First-principles data

Crystal & Theory & Remark & Resistivity due to electron-phonon scattering at 295 K [μΩ cm] & Phonon-limited electron mean free path at 295 K, calculated as ρλ divided by the phonon-limited resistivity [nm] \\
\hline
rock-salt HfN & RPBE + Boltzmann transport with electron-phonon scattering & the same calculation in r2SCAN missed its lab check; the phonons aren't converged & 14.0 & 4.81 \\